DFT results

compound; space group; functional; result
PtSO4; P42/m; HSEsol; volume per atom 13.8 Å³ per atom
trigonal VInO4; P3121; a fit to the RPA's screening (on r2SCAN's bands); range-separation parameter μ 1.26 Å⁻¹